Formula & Space group & System & Theory & Remark & Result \\
\hline
tetragonal Ca$_2$Sb & I4/mmm & (100) surface, t$_{film}$ = 9.4 Å & DFT-PBEsol & - & average nearest-neighbor distance 3.119 Å; film thickness (nucleus to nucleus) 7.949 Å; minimum interatomic distance 2.964 Å \\
rock-salt ZrN & Fm-3m & (001) surface, 11.5 Å film & DFT-PBE & - & average nearest-neighbor distance 2.256 Å; film thickness (nucleus to nucleus) 9.337 Å; minimum interatomic distance 2.191 Å \\
monoclinic ordered Hf$_{0.5}$Zr$_{0.5}$O$_2$ & P2$_1$/c & (001) surface, t$_{film}$ = 10.7 Å & DFT-PBEsol & - & average nearest-neighbor distance 2.008 Å; film thickness (nucleus to nucleus) 9.570 Å; minimum interatomic distance 1.945 Å \\
tetragonal ordered Al$_{0.5}$In$_{0.5}$ & P4/mmm & (101) surface, t$_{film}$ = 12.9 Å & DFT-PBE & - & average nearest-neighbor distance 2.971 Å; film thickness (nucleus to nucleus) 10.74 Å; minimum interatomic distance 2.815 Å \\
NiAs-type chromium monoselenide & P6$_3$/mmc & (10$\bar{1}$0) surface, t$_{film}$ = 13.1 Å & DFT-PBE & not the ground state & average nearest-neighbor distance 2.636 Å; film thickness (nucleus to nucleus) 12.09 Å; minimum interatomic distance 2.623 Å \\
LaYS3 & P3m1 & (11-20) surface, 4.5 Å film & DFT-PBEsol & - & average nearest-neighbor distance 2.624 Å; film thickness (nucleus to nucleus) 3.080 Å; minimum interatomic distance 2.568 Å \\
rhombohedral PdPtSi$_4$ & R$\bar{3}$m & (11$\bar{2}$0) surface, t$_{film}$ = 4.4 Å & DFT-PBE & - & average nearest-neighbor distance 2.483 Å; film thickness (nucleus to nucleus) 2.155 Å; minimum interatomic distance 2.473 Å \\
trigonal Ta$_2$NbO$_6$ & P$\bar{3}$m1 & (10$\bar{1}$0) surface, t$_{film}$ = 12.6 Å & DFT-PBE & - & average nearest-neighbor distance 1.981 Å; film thickness (nucleus to nucleus) 12.35 Å; minimum interatomic distance 1.814 Å \\
tetragonal Ga$_3$Co & P4$_2$/mnm & (100) surface, t$_{film}$ = 12.5 Å & DFT-PBE & - & average nearest-neighbor distance 2.375 Å; film thickness (nucleus to nucleus) 11.51 Å; minimum interatomic distance 2.302 Å \\
BaN2 & C2/c & (010) surface, 8.7 Å film & DFT (r2SCAN) & - & average nearest-neighbor distance 1.702 Å; film thickness (nucleus to nucleus) 7.397 Å; minimum interatomic distance 1.196 Å \\
orthorhombic ordered Mg$_{0.25}$Zn$_{0.75}$O & Amm2 & (010) surface, t$_{film}$ = 11.9 Å & DFT-PBE & - & average nearest-neighbor distance 1.928 Å; film thickness (nucleus to nucleus) 10.90 Å; minimum interatomic distance 1.863 Å \\
orthorhombic ordered NbAs$_{0.5}$P$_{0.5}$ & Pmm2 & (100) surface, t$_{film}$ = 11.8 Å & DFT-PBEsol & - & average nearest-neighbor distance 2.513 Å; film thickness (nucleus to nucleus) 10.37 Å; minimum interatomic distance 2.365 Å \\
tetragonal Ga$_2$Co & P4/mmm & (001) surface, t$_{film}$ = 5.7 Å & DFT-PBE & - & average nearest-neighbor distance 2.525 Å; film thickness (nucleus to nucleus) 3.169 Å; minimum interatomic distance 2.525 Å \\
ilmenite TiFeO3 & R-3 & (0001) surface, 9.2 Å film & DFT (r2SCAN) & - & average nearest-neighbor distance 1.908 Å; film thickness (nucleus to nucleus) 7.505 Å; minimum interatomic distance 1.873 Å \\
β-trisilicon tetranitride & - & (0001) surface, t$_{film}$ = 7.3 Å & DFT-PBE & - & average nearest-neighbor distance 1.686 Å; film thickness (nucleus to nucleus) 6.419 Å; minimum interatomic distance 1.611 Å \\
PtPdTe4 & P21/c & (001) surface, 9.9 Å film & DFT-PBEsol & - & average nearest-neighbor distance 2.684 Å; film thickness (nucleus to nucleus) 8.366 Å; minimum interatomic distance 2.651 Å \\
LiPN2 & I-42d & (110) surface, 6.4 Å film & DFT-PBE & - & average nearest-neighbor distance 1.689 Å; film thickness (nucleus to nucleus) 5.631 Å; minimum interatomic distance 1.527 Å \\
MoIr & P-6m2 & (11-20) surface, 8.3 Å film & DFT-PBEsol & - & average nearest-neighbor distance 2.602 Å; film thickness (nucleus to nucleus) 6.645 Å; minimum interatomic distance 2.552 Å \\
rhombohedral ordered LiTa$_{0.5}$Nb$_{0.5}$O$_3$ & R$\bar{3}$ & (11$\bar{2}$0) surface, t$_{film}$ = 10.3 Å & DFT-PBEsol & - & average nearest-neighbor distance 1.889 Å; film thickness (nucleus to nucleus) 9.748 Å; minimum interatomic distance 1.768 Å \\
delafossite CoPdO$_2$ & - & (11$\bar{2}$0) surface, t$_{film}$ = 7.2 Å & DFT-PBE & - & average nearest-neighbor distance 1.903 Å; film thickness (nucleus to nucleus) 5.681 Å; minimum interatomic distance 1.848 Å \\
Cu & Fm-3m & (111) surface, 16.8 Å film & DFT-PBE & - & average nearest-neighbor distance 2.563 Å; film thickness (nucleus to nucleus) 14.65 Å; minimum interatomic distance 2.559 Å \\
SnPt & - & (10$\bar{1}$0)-oriented slab, approx. thickness 7 Å, In instead of the outermost Sn & DFT-PBEsol & - & average nearest-neighbor distance 2.676 Å; out-of-plane distance between the outermost atoms 5.401 Å; nearest-neighbor distance between a substituted site and the rest of the film 2.677 Å \\
In & I4/mmm & (001) surface, 20.2 Å film & DFT (r2SCAN) & - & average nearest-neighbor distance 3.298 Å; film thickness (nucleus to nucleus) 18.23 Å; minimum interatomic distance 3.294 Å \\
silicon dioxide (SiO$_2$) & - & (001)-oriented slab, approx. thickness 7 Å, S instead of the outermost O & DFT-PBE & - & average nearest-neighbor distance 1.675 Å; out-of-plane distance between the outermost atoms 7.757 Å; nearest-neighbor distance between a substituted site and the rest of the film 1.943 Å \\
orthorhombic ordered Hf$_{0.25}$Ti$_{0.75}$NCl & Cmm2 & freestanding sheet, 1L & PBE+D3(BJ) & - & average nearest-neighbor distance 2.160 Å; out-of-plane distance between the outermost atoms 5.330 Å; lattice parameter along the a axis 6.617 Å; cell length b 7.948 Å \\
monoclinic ordered InSe$_{0.75}$S$_{0.25}$ & Cm & freestanding sheet, 2L & PBE+D3(BJ) & - & average nearest-neighbor distance 2.610 Å; out-of-plane distance between the outermost atoms 13.70 Å; mean interlayer spacing ⟨d⟩ 8.280 Å \\
hexagonal germanium monotelluride (GeTe) & P6$_3$/mmc & (10$\bar{1}$0) surface, t$_{film}$ = 11.0 Å & DFT-PBEsol & - & average nearest-neighbor distance 2.866 Å; film thickness (nucleus to nucleus) 9.357 Å; minimum interatomic distance 2.817 Å \\
C49 titanium disilicide & - & (001) surface, t$_{film}$ = 8.9 Å & DFT-PBEsol & - & average nearest-neighbor distance 2.469 Å; film thickness (nucleus to nucleus) 7.355 Å; minimum interatomic distance 2.372 Å \\
Sn2SSe & Pmc21 & sheet, 3 layers & rev-vdW-DF2 & - & average nearest-neighbor distance 2.684 Å; out-of-plane distance between the outermost atoms 14.37 Å; mean interlayer spacing ⟨d⟩ 5.729 Å \\
monoclinic WGeSn & C2/m & (100) surface, t$_{film}$ = 4.3 Å & DFT-PBEsol & - & average nearest-neighbor distance 2.733 Å; film thickness (nucleus to nucleus) 2.976 Å; minimum interatomic distance 2.584 Å \\
CoNiCu2Al6 & P3m1 & (11-20) surface, 6.1 Å film & DFT-PBEsol & - & average nearest-neighbor distance 2.394 Å; film thickness (nucleus to nucleus) 4.178 Å; minimum interatomic distance 2.300 Å \\
CoNiSi4 & R-3m & (11-20) surface, 3.8 Å film & DFT-PBEsol & - & average nearest-neighbor distance 2.280 Å; film thickness (nucleus to nucleus) 2.066 Å; minimum interatomic distance 2.266 Å \\